Calculations on Li2CaGeO4 in I-42m, #121 with r2SCAN yield a hydrostatic piezoelectric strain constant of 0.0 pC/N, a largest shear piezoelectric strain constant of 39.9 pC/N and a largest squared coupling factor of the thickness-shear mode of 22.2 %.
With r2SCAN, we obtain for NaNbTe2 (sodium niobium telluride) in P6_3/mmc, #194 a crystallographic density Dx of 6.05 g/cc, a signed distance to the hull of all other phases (positive above) of 6 meV atom⁻¹ and an energy of cohesion of 3.78 eV/atom.
With derived from a calculation of effective masses (r²SCAN on HSE06+D3's structure, without spin-orbit coupling), we obtain for Cu3Ga7S12 (copper gallium sulfide) in P-4, #81 a r2SCAN mean in-plane electron effective mass me* of 0.25 m0.
Calculations on Li2CaPt2 in I4/mmm with r2SCAN yield a net magnetic moment μ of 0.0 μB/atom.
With r2SCAN, we obtain for intermetallic NaLi2Sm2Tl4 in I4/mmm, #139 a crystallographic density Dx of 8.59 g/cc, a signed distance to the hull of all other phases (positive above) of 54 meV atom⁻¹ and a DOS at EF of 0.48 per eV per atom.
With LDA, we obtain for LaIr2Si2 (lanthanum iridium silicide) in P4/nmm, #129 a 1/α at 30.4 nm (TDDFT) of 25.0 nm, a 1/α at 58.4 nm (TDDFT) of 8.7 nm, a TDDFT reflectance at 30.4 nm of 1.11 % and a TDDFT reflectance at 58.4 nm of 10.8 %.
Calculations on intermetallic LiSn in Pm-3m, #221 with PBEsol yield a net magnetic moment μ of 0.0 μB/atom.
With PBEsol, we obtain for ScCuSiH in P-6m2, #187 a square-wire resistivity ρ (w = 8 nm, T = 300 K) of 18.0 μΩ-cm.
Calculations on InNbTe2 (indium niobium telluride) in P-6m2, #187 with r2SCAN yield an α_sol (flat surface) of 56 %, a LSPR quality factor −ε′/ε″ (λ = 633 nm) of 0.00, a reflectance R at λ = 633 nm of 44 % and a luminous transmittance in daylight (10 nm film) of 39 %.
With LDA, we obtain for TaSeS in P3m1, #156 a formation energy per atom of -1.0 eV/atom.
Calculations on AsCl5 in Pmmn, #59 with r²SCANh yield a computed minimum direct energy gap of 2.62 eV and a crystallographic density Dx of 2.32 g/cc.
Calculations on Li5Pt3B (lithium platinum boride) in P-62m, #189 with r2SCAN yield a net magnetic moment μ of 0.0 μB/atom.
With r²SCAN+rVV10, we obtain for HgAlCl4 in P-1 an ω_max(Γ) without LO-TO splitting of 518 cm-1, a scattering efficiency S of the strongest band at Raman shifts from 120 to 400 cm⁻¹ of 191.7 10⁻⁹ per cm and steradian, a total Raman dS/dΩ (non-LO modes, 120–400 cm⁻¹) of 657.5 10⁻⁹ per cm and steradian and an integrated intensity of the strongest Raman peak between 120 and 400 cm⁻¹ relative to the whole spectrum of 15 %.
Calculations on YScCo4Si4 in P4/mmm with r2SCAN yield a crystallographic density Dx of 5.75 g/cc, a signed distance to the hull of all other phases (positive above) of 4 meV atom⁻¹, an energy of cohesion of 5.31 eV/atom and a DOS at EF of 0.39 per eV per atom.
Calculations on LiGaTiS4 (lithium gallium titanium sulfide) in I-4, #82 with r²SCAN, static, by perturbation theory yield a static Kurtz–Perry coefficient dKP of 34.35 pm/V and a largest zero-frequency second-harmonic coefficient d for co-polarized fields of 46.93 pm/V.
With r²SCAN, from the Fermi surface, we obtain for NaLaW2O6 in Fm-3m a mean free-carrier plasma frequency ωpl of 5.07 eV.